At the HSE06 + spin-orbit coupling level, free holes in Ba5O11Ta2 (C2/c) shows a Seebeck coefficient at 900 K and a carrier concentration of 1e+18 cm⁻³ of 727 μV K⁻¹, a Seebeck coefficient at 900 K and a carrier concentration of 1e+19 cm⁻³ of 529 μV K⁻¹, a Seebeck coefficient at 900 K and a carrier concentration of 1e+20 cm⁻³ of 330 μV K⁻¹ and a Seebeck coefficient at 900 K and a carrier concentration of 1e+21 cm⁻³ of 123 μV K⁻¹.
At the r2SCAN + spin-orbit coupling level, holes in Ba3GeO (Pnma) (remark: The undoped crystal's own electrons and holes change the coefficient by 10 μV/K or more up to 10¹⁹ per cm³ at 600 K and up to 10²⁰ at 900 K, and the second set's often at heavier doping and lower temperature too. Those values hang on the gap, and on giving electrons and holes the same relaxation time. r2SCAN usually makes a gap too narrow) shows a Seebeck coefficient at 900 K and a carrier concentration of 1e+18 cm⁻³ of 17 μV K⁻¹.
At the r2SCAN + spin-orbit coupling level, conduction electrons in InSTe (P2_1/c) (remark: The undoped crystal's own electrons and holes change the coefficient by 10 μV/K or more up to 10¹⁹ per cm³ at 300 K, up to 10²⁰ at 600 K and up to 10²⁰ at 900 K, and the second set's often at heavier doping and lower temperature too. Those values, of which some even have their sign reversed, hang on the gap, and on giving electrons and holes the same relaxation time. r2SCAN usually makes a gap too narrow. HSE06 gives these bands a gap of 0.46 eV) shows a Seebeck coefficient at 900 K and a carrier concentration of 1e+18 cm⁻³ of 17 μV K⁻¹ and a Seebeck coefficient at 900 K and a carrier concentration of 1e+19 cm⁻³ of 1 μV K⁻¹.
According to r2SCAN + spin-orbit coupling, conduction electrons in AgO2Y (P6_3/mmc) has a Seebeck coefficient at 900 K and a carrier concentration of 1e+21 cm⁻³ of -78 μV K⁻¹.
According to HSE06 + spin-orbit coupling, holes in Ba3SrBi2O9 (P-3m1) has a Seebeck coefficient at 900 K and a carrier concentration of 1e+18 cm⁻³ of 862 μV K⁻¹, a Seebeck coefficient at 900 K and a carrier concentration of 1e+19 cm⁻³ of 671 μV K⁻¹, a Seebeck coefficient at 900 K and a carrier concentration of 1e+20 cm⁻³ of 473 μV K⁻¹ and a Seebeck coefficient at 900 K and a carrier concentration of 1e+21 cm⁻³ of 275 μV K⁻¹.
At the HSE06 + spin-orbit coupling level, free holes in Bi2F12Mg (P-1) (remark: The holes are so heavy that they may hop rather than move in bands, which the calculation assumes) shows a Seebeck coefficient at 900 K and a carrier concentration of 1e+18 cm⁻³ of 882 μV K⁻¹, a Seebeck coefficient at 900 K and a carrier concentration of 1e+19 cm⁻³ of 683 μV K⁻¹, a Seebeck coefficient at 900 K and a carrier concentration of 1e+20 cm⁻³ of 485 μV K⁻¹ and a Seebeck coefficient at 900 K and a carrier concentration of 1e+21 cm⁻³ of 289 μV K⁻¹.
According to HSE06 + spin-orbit coupling, holes in NbNiTe5 (Cmcm) has a Seebeck coefficient at 900 K and a carrier concentration of 1e+18 cm⁻³ of -2 μV K⁻¹, a Seebeck coefficient at 900 K and a carrier concentration of 1e+19 cm⁻³ of -2 μV K⁻¹, a Seebeck coefficient at 900 K and a carrier concentration of 1e+20 cm⁻³ of -2 μV K⁻¹ and a Seebeck coefficient at 900 K and a carrier concentration of 1e+21 cm⁻³ of -3 μV K⁻¹.
At the HSE06 + spin-orbit coupling level, holes in alpha-V2O5 (Pmmn) shows a Seebeck coefficient at 900 K and a carrier concentration of 1e+19 cm⁻³ of 642 μV K⁻¹ and a Seebeck coefficient at 900 K and a carrier concentration of 1e+20 cm⁻³ of 444 μV K⁻¹.